First-principles data

Calculations on the Ga vacancy-H complex in the near-interface region of Si3N4 on polar faces of Al0.25Ga0.75N (3.2 Å into the Al0.25Ga0.75N from interface 1, the metal face, (0001), of Al0.25Ga0.75N against Si3N4) with HISS (remark: one site in one model; a metastable level in HSE06; the defect moves or rebonds away from this site; includes a wider rearrangement of the stack; a broken-symmetry spin state; the same calculation in HSE06 missed its lab check) yield an ε(+2/+1) − E_VBM, Al0.25Ga0.75N of 0.40 eV.
Calculations on N on O's site near the interface of Al2O3 on Al0.25Ga0.75N(0001) (1.0 Å into the amorphous Al2O3 from interface 1, the Ga face, (0001), of Al0.25Ga0.75N against Al2O3, at a site bonded to 2 Al + 1 Ga) with r2SCAN (remark: one site in one model; the same calculation in HSE06 missed its lab check) yield an ε(0/-1) − E_VBM, Al0.25Ga0.75N of 1.87 eV.
Calculations on a Si_Ga substituent at a Ga dangling-bond site with three N back-bonds near the SiO2/polar-Al0.25Ga0.75N interfaces (0.5 Å into the Al0.25Ga0.75N from interface 1, the metal face, (0001), of Al0.25Ga0.75N against SiO2) with r2SCAN (remark: one site in one model; one charge is only metastable; the defect moves or rebonds away from this site; the carrier is trapped on other atoms nearby; the same calculation in HSE06 missed its lab check) yield an ε(-1/-2) − E_VBM, Al0.25Ga0.75N of 3.46 eV.